rev-vdW-DF2 predicts that the reaction Mo((CH3)3CN)(N(CH3)2)2* → Mo((CH3)3CN)(N(CH3)2)* + N(CH3)2* on Mo/Si-terminated tetragonal MoSi2(110) has a transition-state Mo–N bond length for the bond being broken of 2.90 Å, a transition-state imaginary-mode wavenumber with immobile slab atoms, sign dropped of 120 cm^-1, a total net Bader charge of the adsorbed species in the TS geometry of -0.96 e and a ΔZPE‡ (forward) of -0.06 eV.